Calculated properties

Crystal; Case; Theory; Remark; Desorption energy of the volatile etch product [eV]
fluorinated α-Al2O3(0001), with 15.3 F per nm²; reaction Al(acnac)3* → Al vacancy + Al(acnac)3(g) (acnac = 4-iminopent-2-en-2-olate) at a top Al atom (originally bonded to 3 O and 3 F), 1.37 nm² cell; r2SCAN+rVV10; "not checked against measurements; a state may be metastable"; 1.85
α-AlF3(01-12) at its sixfold site; reaction Al(PEt3)* + 3 F* → Al vacancy + AlF3(PEt3)(g) at a top Al atom (originally bonded to 6 F), 1.92 nm² cell; r2SCAN+rVV10; "not checked against measurements; a state may be metastable"; 5.98
six-coordinated surface site of GaF3(01-12); reaction Ga(C2H5)* + 2 F* → Ga vacancy + GaF2(C2H5)(g) at a top Ga atom (originally bonded to 6 F), surface area of 2.01 nm² per cell; rev-vdW-DF2//r2SCAN+rVV10; "not checked against measurements; a state may be metastable"; 3.52